When interstitial C near the interface of SiO2 on 4H-SiC(11-20) (4.6 Å into the amorphous SiO2 from interface 2, bonded to 1 O + 1 Si at charge +2, bonded to 1 O + 2 Si at charge -2) is calculated with hybrid DFT (HSE06) (remark: one site in one model; includes a wider rearrangement of the stack; not converged with the cell's size; this method missed its lab check; includes rebonding), the ε_vert(-1 → 0) − E_VBM of 4H-SiC is 0.19 eV, the E_rel (q: -1 → 0, after the vertical transition) is 2.44 eV and the mass-weighted distortion ΔQ (0/-1) is 14.2 amu^½ Å.